Calculated properties

With PBEsol on r2SCAN+rVV10 geometries, we obtain for a wurtzite ZnO (0001) slab model (space group P63mc, 7 cation layers, no substrate) (2×2 cell, with 2 × (OH⁻ added on the positive face and H⁺ added on the negative face), doped with 1 Ca for Zn per 36 Å² cell, dopants in the outermost cation layer at the polarization's negative face) (remark: the same calculation in r2SCAN+rVV10 missed its lab check) a segregation energy of Ca from the film's middle, negative if favorable of -0.146 eV per Ca.